Simulation summary

compound  space group  case  theory  remark  result  expt.
PPbF7  P-1  -  r²SCAN+rVV10  -  shear modulus (Hill average) 19.95 GPa; Young's modulus (Hill average) 51.66 GPa; Poisson's ratio (Hill average) 0.295  -
WNi8  I4/mmm  -1.2% uniaxial strain along [100]  GGA-PBEsol  -  calculated band gap 0.00 eV  -
bismuth  Pnma  -  optPBE-vdW  doubtful  density of states within about 0.2 eV of the Fermi level 0.493 states/eV per atom; mean Fermi velocity 5.963 10⁵ m/s  -
ferroelectric lithium tantalate  -  -  MACE-MPA-0 (machine-learned potential)  -  bulk modulus 118 GPa  bulk modulus = 126.36 GPa (trigonal, 298 K, Hill average of measured adiabatic single-crystal elastic constants)
Ni$_{3}$PdAu$_{4}$Bi$_{8}$  P$\bar{3}$m1  -  PET-OMat-S (machine-learned potential)  without LO-TO splitting  highest zone-center phonon frequency 186 cm-1  -
La$_{2}$TaPt$_{4}$Si$_{3}$  P$\bar{4}$m2  -  optB88-vdW  -  volume 19.3 Å³/atom  -
In$_{3}$Al$_{3}$S$_{2}$Te$_{4}$  Cm  in the unit cell of In$_{3}$Ga$_{3}$S$_{2}$Te$_{4}$  HSE06+D3(BJ)  -  calculated smallest direct gap 1.859 eV  -
RuCoAg$_{2}$Al$_{6}$  P3m1  -2.4% (10$\bar{1}$0) biaxial strain  OFR2  -  density of states within about 0.2 eV of the Fermi level 0.354 states/eV per atom  -
TlInCl6  C2  -  HSE06+D3  -  lattice constant a 6.555 Å; lattice constant b 11.35 Å; lattice constant c 6.548 Å; density 3.839 g/cm³; mean distance to the nearest neighbour 2.540 Å; β of the conventional cell 109.1 °  -
LuCu$_{2}$Si  Cmcm  in the unit cell of YCu$_{2}$Si  r2SCAN meta-GGA  -  mean distance to the nearest neighbour 2.574 Å; mean distance from the Lu site to its 17 nearest neighbours 3.146 Å  -
CdHfSi$_{2}$O$_{7}$  C2  -  LAK  -  mean electron effective mass 0.50 m_e  -
tetradymite-type Bi2Te2Se  R-3m  +1.5% uniaxial strain along [1-100], other dimensions held  DFT-LDA  -  energy relative to the unstrained cell 1.813 meV/atom; uniaxial stress, positive in tension 1.226 GPa  -